Calculated properties

According to MACE-MPA-0 (machine-learned potential), a neutral ruthenium vacancy (V_Ru) (next to 3 Al, 3 Ni, 3 Ru and 5 Ti) in AlNiRu2Ti2 (P3m1) (36-atom supercell, elemental reference states) has a formation energy of 1.75 eV.

At the mBEEF level, a neutral tantalum vacancy (Vac_Ta) (site 1 of 5) in VW2Ta5C8 (Cm) (48-atom supercell, elemental reference states) (remark: doubtful: it includes the strain energy of another functional's geometry) shows a formation energy of 3.55 eV.

According to DFT (PBEsol), a neutral Pt vacancy in Pt2Pd8Bi (P-1) (33-atom cell, from the pure elements) has a formation energy of 1.57 eV.

At the SG4 level, a neutral titanium antisite on the tungsten site (Ti_W) in Al2WTi3 (P4/mmm) (24-atom supercell, elemental reference states) (remark: doubtful: it includes the strain energy of another functional's geometry) shows a formation energy of 0.25 eV.

At the HSE06 hybrid DFT level, a neutral nickel vacancy (V_Ni) (site 3 of 3) in GaNi4La2Si3 (P-4m2) (30-atom supercell, elemental reference states) (remark: doubtful: it includes the strain energy of another functional's geometry) shows a formation energy of 1.37 eV.

According to PET-OMAD-S (machine-learned potential), a neutral iridium antisite on the magnesium site (Ir_Mg) (next to 2 Ir and 7 Mg) in IrMg6 (Cmcm) (supercell of 42 atoms, under iridium-rich conditions) has a formation energy of 0.57 eV.

At the MS1 level, a neutral rhodium vacancy (Vac_Rh) (14-fold site) in Rh5VMg2B2 (P4/mbm) (40-atom supercell, elemental reference states) (remark: doubtful: it includes the strain energy of another functional's geometry) shows a formation energy of 3.02 eV.

At the OFR2 level, a neutral molybdenum vacancy (V_Mo) in NiMo3 (Pm-3n) (supercell of 32 atoms, under molybdenum-rich conditions) (remark: doubtful: it includes the strain energy of another functional's geometry) shows a formation energy of 2.71 eV.

At the HSE06 hybrid DFT level, a neutral Ge vacancy in Nb6PtGe (Pm-3) (32-atom cell, from the pure elements) (remark: doubtful: it includes the strain energy of another functional's geometry) shows a formation energy of 3.70 eV.

According to r2SCAN+SOC, a neutral boron vacancy (V_B) in Ir5La2B4 (Fmmm) (33-atom supercell, elemental reference states) (remark: doubtful: it includes the strain energy of another functional's geometry) has a formation energy of 1.08 eV.

At the r2SCAN meta-GGA level, a neutral zinc antisite on the mercury site (Zn_Hg) (next to 3 Se and 1 Te) in Zn4Hg2SeTe5 (P3m1) (48-atom supercell, elemental reference states) shows a formation energy of -0.89 eV.

At the DFT (PBEsol) level, a neutral S interstitial in BaMgSiS4 (P21/m) (28-atom cell, from the pure elements) shows a formation energy of 0.36 eV.

At the DFT (PBEsol) level, neutral interstitial oxygen (O_i) in AuSrP (I-4m2) (30-atom supercell, elemental reference states) shows a formation energy of -2.74 eV.

According to PET-OMat-S (machine-learned potential), a neutral Sn-on-Ir antisite in Sc3Ir2CoSn3 (P-62m) (27-atom cell, from the pure elements) has a formation energy of 1.28 eV.

At the r2SCAN+SOC level, a neutral tungsten vacancy (V_W) in WTa2Si2 (P4/mbm) (30-atom supercell, elemental reference states) shows a formation energy of 1.68 eV.

At the MACE-MPA-0 (machine-learned potential) level, a neutral indium vacancy (V_In) (site 1 of 2) in AlGaIn4N6 (P3) (36-atom supercell, elemental reference states) shows a formation energy of 4.72 eV.

According to HSE06 hybrid DFT, a neutral arsenic vacancy (V_As) (site 3 of 6) in Al5Ga3P2As6 (R3m) (48-atom supercell, elemental reference states) (remark: doubtful: it includes the strain energy of another functional's geometry) has a formation energy of 3.91 eV.

According to HSE06 hybrid DFT, a neutral cobalt vacancy (V_Co) in Al3CuCo (R3m) (35-atom supercell, elemental reference states) (remark: doubtful: it includes the strain energy of another functional's geometry) has a formation energy of 1.83 eV.

At the r2SCAN meta-GGA level, a neutral nickel vacancy (V_Ni) in Ni4PtCo4 (I4/mmm) (27-atom supercell, elemental reference states) shows a formation energy of 1.62 eV.

According to HSE06 hybrid DFT, a neutral As vacancy (site 2 of 2) in La8As5P (I-4) (28-atom cell, from the pure elements) (remark: doubtful: it includes the strain energy of another functional's geometry) has a formation energy of 4.18 eV.

According to LAK, a neutral germanium antisite on the silicon site (Ge_Si) (site 5 of 7) in GeSi7C7Sn (Cm) (48-atom supercell, elemental reference states) (remark: doubtful: it includes the strain energy of another functional's geometry) has a formation energy of 1.08 eV.

At the DFT (PBEsol) level, a neutral Si vacancy in TaWSi (Pnma) (24-atom cell, from the pure elements) shows a formation energy of 2.63 eV.

At the HSE06 hybrid DFT level, a neutral bromine vacancy (V_Br) in Sb4O5Br2 (P21/c) (44-atom supercell, elemental reference states) (remark: doubtful: it includes the strain energy of another functional's geometry) shows a formation energy of 2.51 eV.

At the r2SCAN meta-GGA level, a neutral aluminum vacancy (V_Al) in AlPtO4 (I41md) (24-atom supercell, elemental reference states) shows a formation energy of 12.78 eV.

According to OFR2, a neutral O vacancy (site 8 of 8) in HfSn3O8 (Cm) (36-atom cell, from the pure elements) (remark: doubtful: it includes the strain energy of another functional's geometry) has a formation energy of 4.88 eV.

According to PET-MAD-S 1.6 (machine-learned potential), a neutral nitrogen vacancy (V_N) in InTi3N2 (P63/mmc) (48-atom supercell, elemental reference states) has a formation energy of 4.01 eV.

According to AM05, neutral interstitial strontium (Sr_i) in Rh2SrO6 (P-31m) (27-atom supercell, elemental reference states) (remark: doubtful: it includes the strain energy of another functional's geometry) has a formation energy of -3.89 eV.

At the rev-vdW-DF2 level, a neutral Se vacancy (site 5 of 7) in Hf3ZrSe7Te (P3m1) (36-atom cell, from the pure elements) shows a formation energy of 3.60 eV.

According to r2SCAN meta-GGA, a neutral V vacancy in TaVRh6 (P4/mmm) (32-atom cell, from the pure elements) has a formation energy of 3.36 eV.

At the r2SCAN+D4+SOC level, a neutral bismuth vacancy (V_Bi) (site 2 of 2) in Bi4La8SbTe3 (R-3m) (32-atom supercell, elemental reference states) (remark: doubtful: it includes the strain energy of another functional's geometry) shows a formation energy of 3.81 eV.

At the MACE-MPA-0+D3(BJ) (machine-learned potential) level, a neutral oxygen vacancy (V_O) (site 2 of 3) in Zn6MgO7 (R3) (28-atom supercell, elemental reference states) shows a formation energy of 4.79 eV.

At the DFT-LDA level, neutral interstitial hydrogen (H_i) in IrTi3O (I4/mcm) (30-atom supercell, elemental reference states) (remark: doubtful: it includes the strain energy of another functional's geometry) shows a formation energy of -0.45 eV.